According to optB88-vdW//rev-vdW-DF2, the reaction Ru(CH2CHCH2)* + O* → Ru(CH2CHCH)* + OH* on Ru(0001) (remark: the same calculation in rev-vdW-DF2 missed its lab check) has an activation barrier from the separately adsorbed reactants of 1.69 eV.
At the optB88-vdW//rev-vdW-DF2 level, the reaction MoH2(EtCp)2* + O* → MoH2(cyclo[C(CH2CH2)CHCHCHCH])(EtCp)* + OH* on Mo(110) (remark: the same calculation in rev-vdW-DF2 missed its lab check) shows an activation barrier from the separately adsorbed reactants of 2.32 eV.